Calculated properties

polar orthorhombic HfO₂ [Pca2₁], point defect Hᵢ, most stable geometry for each charge state | DFT-r2SCAN (remark: not checked against measurements) | lowest principal value of the elastic dipole (positive if it expands the crystal) (charge -1, Fermi level at the valence band top) -0.8 eV | middle principal value of the elastic dipole (positive if it expands the crystal) (charge -1, Fermi level at the valence band top) 6.6 eV | highest principal value of the elastic dipole (positive if it expands the crystal) (charge -1, Fermi level at the valence band top) 9.0 eV
3C-SiC, point defect Ga_Si, most stable geometry for each charge state | DFT-r2SCAN (remark: not checked against measurements) | lowest principal value of the elastic dipole (positive if it expands the crystal) (charge 0) 1.0 eV | middle principal value of the elastic dipole (positive if it expands the crystal) (charge 0) 8.5 eV | highest principal value of the elastic dipole (positive if it expands the crystal) (charge 0) 8.5 eV
w-AlN, point defect Hfᵢ, at the energy minimum of the migration path | DFT-HSE06 (remark: a rival form or path lies close; not checked against measurements) | lowest principal value of the elastic dipole (positive if it expands the crystal) (charge +2, Fermi level at the valence band top) 22.4 eV | middle principal value of the elastic dipole (positive if it expands the crystal) (charge +2, Fermi level at the valence band top) 22.7 eV | highest principal value of the elastic dipole (positive if it expands the crystal) (charge +2, Fermi level at the valence band top) 43.0 eV
α-Al₂O₃ [R-3c], point defect Mo_Al, most stable geometry for each charge state | DFT-r2SCAN (remark: the supercell may bias an open shell's anisotropy; not checked against measurements) | lowest principal value of the elastic dipole (positive if it expands the crystal) (charge +1, Fermi level at the valence band top) 10.7 eV | middle principal value of the elastic dipole (positive if it expands the crystal) (charge +1, Fermi level at the valence band top) 10.7 eV | highest principal value of the elastic dipole (positive if it expands the crystal) (charge +1, Fermi level at the valence band top) 17.9 eV
beta-Si₃N₄, point defect Se_N, most stable geometry for each charge state | DFT-HSE06 (remark: not checked against measurements) | lowest principal value of the elastic dipole (positive if it expands the crystal) (charge -3, Fermi level at the valence band top) -5.7 eV | middle principal value of the elastic dipole (positive if it expands the crystal) (charge -3, Fermi level at the valence band top) 1.1 eV | highest principal value of the elastic dipole (positive if it expands the crystal) (charge -3, Fermi level at the valence band top) 24.7 eV
diamond cubic Si, point defect Ta_Si, most stable geometry for each charge state | DD-r2SCAN | lowest principal value of the elastic dipole (positive if it expands the crystal) (charge +1, Fermi level at the valence band top) -10.6 eV | middle principal value of the elastic dipole (positive if it expands the crystal) (charge +1, Fermi level at the valence band top) 6.5 eV | highest principal value of the elastic dipole (positive if it expands the crystal) (charge +1, Fermi level at the valence band top) 6.5 eV
monoclinic ZrO2 [P21/c], Sn on Zr's site, in its lowest form at each charge | DD-r2SCAN (remark: not checked against measurements) | lowest principal value of the elastic dipole (positive if it expands the crystal) (charge 0) -3.9 eV | middle principal value of the elastic dipole (positive if it expands the crystal) (charge 0) -1.1 eV | highest principal value of the elastic dipole (positive if it expands the crystal) (charge 0) 1.8 eV
beta-Ga₂O₃ [C2/m], (N_O + V_O) complex, most stable geometry for each charge state | DD-r2SCAN (remark: not checked against measurements) | lowest principal value of the elastic dipole (positive if it expands the crystal) (charge -1, Fermi level at the valence band top) -6.4 eV | middle principal value of the elastic dipole (positive if it expands the crystal) (charge -1, Fermi level at the valence band top) 1.4 eV | highest principal value of the elastic dipole (positive if it expands the crystal) (charge -1, Fermi level at the valence band top) 5.7 eV
wurtzite GaN [P6₃mc], point defect Ru_Ga, most stable geometry for each charge state | DFT-r2SCAN (remark: the spin is unsure; not checked against measurements) | lowest principal value of the elastic dipole (positive if it expands the crystal) (charge -1, Fermi level at the valence band top) 6.3 eV | middle principal value of the elastic dipole (positive if it expands the crystal) (charge -1, Fermi level at the valence band top) 7.8 eV | highest principal value of the elastic dipole (positive if it expands the crystal) (charge -1, Fermi level at the valence band top) 11.4 eV
ordered Hf₀.₅Zr₀.₅O₂ [Pc], point defect V_Zr, alloy with ordered site occupancies, energetically preferred defect structure taken separately for each charge | DFT-r2SCAN (remark: not checked against measurements) | lowest principal value of the elastic dipole (positive if it expands the crystal) (charge -4, Fermi level at the valence band top) 3.5 eV | middle principal value of the elastic dipole (positive if it expands the crystal) (charge -4, Fermi level at the valence band top) 17.7 eV | highest principal value of the elastic dipole (positive if it expands the crystal) (charge -4, Fermi level at the valence band top) 19.3 eV
ZnGaInO₄ [P2/m], (W_In + Zn_Ga) complex, cation-ordered phase, lowest-total-energy configuration at each defect charge | DFT-HSE06 (remark: not checked against measurements) | lowest principal value of the elastic dipole (positive if it expands the crystal) (charge +2, Fermi level at the valence band top) -1.2 eV | middle principal value of the elastic dipole (positive if it expands the crystal) (charge +2, Fermi level at the valence band top) 7.2 eV | highest principal value of the elastic dipole (positive if it expands the crystal) (charge +2, Fermi level at the valence band top) 17.6 eV
zinc-blende BN, (O_N + Hᵢ) complex, most stable geometry for each charge state | DFT-HSE06 (remark: not checked against measurements) | lowest principal value of the elastic dipole (positive if it expands the crystal) (charge 0) 8.1 eV | middle principal value of the elastic dipole (positive if it expands the crystal) (charge 0) 8.1 eV | highest principal value of the elastic dipole (positive if it expands the crystal) (charge 0) 18.6 eV